DFT results

pair of neutral V and Cr atoms in vacuum, lowest electronic state found, spin-unrestricted by scalar-relativistic r²SCAN => ⟨S²⟩ value at R = 1.1 Å 0.75, ⟨S²⟩ value at R = 1.2 Å 0.75, ⟨S²⟩ value at R = 1.3 Å 0.75, ⟨S²⟩ value at R = 1.4 Å 0.75, ⟨S²⟩ value at R = 1.5 Å 1.15, ⟨S²⟩ value at R = 1.6 Å 1.72
pair of neutral Ca and V atoms in vacuum, lowest electronic state found, spin-unrestricted by scalar-relativistic r²SCAN => ⟨S²⟩ value at R = 0.5 Å 0.75, ⟨S²⟩ value at R = 0.6 Å 0.75, ⟨S²⟩ value at R = 0.7 Å 0.75, ⟨S²⟩ value at R = 0.8 Å 0.75, ⟨S²⟩ value at R = 0.9 Å 0.76, ⟨S²⟩ value at R = 1 Å 3.75
pair of neutral As and Br atoms in vacuum, lowest electronic state found, spin-unrestricted by scalar-relativistic r²SCAN => ⟨S²⟩ value at R = 1.2 Å 2.01, ⟨S²⟩ value at R = 1.3 Å 2.01, ⟨S²⟩ value at R = 1.4 Å 2.01, ⟨S²⟩ value at R = 1.5 Å 2.01, ⟨S²⟩ value at R = 1.6 Å 2.01, ⟨S²⟩ value at R = 1.8 Å 2.01
pair of neutral Cl and Os atoms in vacuum, lowest electronic state found, spin-unrestricted by scalar-relativistic r²SCAN => ⟨S²⟩ value at R = 0.7 Å 0.75, ⟨S²⟩ value at R = 0.8 Å 0.75, ⟨S²⟩ value at R = 0.9 Å 3.76, ⟨S²⟩ value at R = 1 Å 3.76, ⟨S²⟩ value at R = 1.1 Å 0.76, ⟨S²⟩ value at R = 1.2 Å 0.76
pair of neutral Nb and I atoms in vacuum, lowest electronic state found, spin-unrestricted by scalar-relativistic r²SCAN => ⟨S²⟩ value at R = 2.4 Å 6.02
pair of neutral Rb and Mo atoms in vacuum, lowest electronic state found, spin-unrestricted by scalar-relativistic r²SCAN => ⟨S²⟩ value at R = 0.8 Å 0.77, ⟨S²⟩ value at R = 0.9 Å 0.75, ⟨S²⟩ value at R = 1 Å 3.75, ⟨S²⟩ value at R = 1.1 Å 3.76, ⟨S²⟩ value at R = 1.2 Å 3.76, ⟨S²⟩ value at R = 1.3 Å 3.76
pair of neutral Zn and Sn atoms in vacuum, lowest electronic state found, spin-unrestricted by scalar-relativistic r²SCAN => ⟨S²⟩ value at R = 1.3 Å 2.01, ⟨S²⟩ value at R = 1.4 Å 2.01, ⟨S²⟩ value at R = 1.5 Å 2.01, ⟨S²⟩ value at R = 1.6 Å 2.01, ⟨S²⟩ value at R = 1.8 Å 2.01, ⟨S²⟩ value at R = 2 Å 2.01
pair of neutral C and Os atoms in vacuum, lowest electronic state found, spin-unrestricted by scalar-relativistic r²SCAN => ⟨S²⟩ value at R = 1.1 Å 2.01, ⟨S²⟩ value at R = 1.2 Å 2.01, ⟨S²⟩ value at R = 1.3 Å 2.01, ⟨S²⟩ value at R = 1.4 Å 2.01, ⟨S²⟩ value at R = 1.5 Å 2.02
pair of neutral Cd and Hf atoms in vacuum, lowest electronic state found, spin-unrestricted by scalar-relativistic r²SCAN => ⟨S²⟩ value at R = 0.9 Å 6.02, ⟨S²⟩ value at R = 1 Å 6.02, ⟨S²⟩ value at R = 1.1 Å 6.03, ⟨S²⟩ value at R = 1.2 Å 6.03, ⟨S²⟩ value at R = 1.3 Å 6.01, ⟨S²⟩ value at R = 1.4 Å 6.01
pair of neutral C and Sn atoms in vacuum, lowest electronic state found, spin-unrestricted by scalar-relativistic r²SCAN => ⟨S²⟩ value at R = 0.15 Å 0.00, ⟨S²⟩ value at R = 0.2 Å 0.00, ⟨S²⟩ value at R = 0.25 Å 0.00, ⟨S²⟩ value at R = 0.3 Å 0.00, ⟨S²⟩ value at R = 0.35 Å 0.00, ⟨S²⟩ value at R = 0.4 Å 0.00
pair of neutral K and Br atoms in vacuum, lowest electronic state found, spin-unrestricted by scalar-relativistic r²SCAN => ⟨S²⟩ value at R = 1.1 Å 2.00, ⟨S²⟩ value at R = 1.2 Å 0.00, ⟨S²⟩ value at R = 1.3 Å 0.00, ⟨S²⟩ value at R = 1.4 Å 2.00, ⟨S²⟩ value at R = 1.5 Å 0.24, ⟨S²⟩ value at R = 1.6 Å 0.00
pair of neutral In and Te atoms in vacuum, lowest electronic state found, spin-unrestricted by scalar-relativistic r²SCAN => ⟨S²⟩ value at R = 1.4 Å 0.75, ⟨S²⟩ value at R = 1.5 Å 0.75, ⟨S²⟩ value at R = 1.6 Å 0.76, ⟨S²⟩ value at R = 1.8 Å 0.76, ⟨S²⟩ value at R = 2 Å 0.76, ⟨S²⟩ value at R = 2.2 Å 0.76
pair of neutral Kr and I atoms in vacuum, lowest electronic state found, spin-unrestricted by scalar-relativistic r²SCAN => ⟨S²⟩ value at R = 1.3 Å 0.75, ⟨S²⟩ value at R = 1.4 Å 0.75, ⟨S²⟩ value at R = 1.5 Å 0.75, ⟨S²⟩ value at R = 1.6 Å 0.75, ⟨S²⟩ value at R = 1.8 Å 0.75, ⟨S²⟩ value at R = 2 Å 0.75
pair of neutral B and Kr atoms in vacuum, lowest electronic state found, spin-unrestricted by scalar-relativistic r²SCAN => ⟨S²⟩ value at R = 0.9 Å 0.76, ⟨S²⟩ value at R = 1 Å 0.76, ⟨S²⟩ value at R = 1.1 Å 0.76, ⟨S²⟩ value at R = 1.2 Å 0.76, ⟨S²⟩ value at R = 1.3 Å 0.76, ⟨S²⟩ value at R = 1.4 Å 0.76
an isolated pair of neutral Se and Sn atoms, lowest electronic state found, spin-unrestricted by scalar-relativistic r²SCAN => ⟨S²⟩ value at R = 1.3 Å 0.00, ⟨S²⟩ value at R = 1.4 Å 0.00, ⟨S²⟩ value at R = 1.5 Å 0.00, ⟨S²⟩ value at R = 1.6 Å 0.00, ⟨S²⟩ value at R = 1.8 Å 0.00, ⟨S²⟩ value at R = 2 Å 0.00
pair of neutral I and Re atoms in vacuum, lowest electronic state found, spin-unrestricted by scalar-relativistic r²SCAN => ⟨S²⟩ value at R = 1.5 Å 0.00, ⟨S²⟩ value at R = 1.6 Å 2.01, ⟨S²⟩ value at R = 1.8 Å 6.04, ⟨S²⟩ value at R = 2 Å 6.04, ⟨S²⟩ value at R = 2.2 Å 6.04, ⟨S²⟩ value at R = 2.4 Å 12.01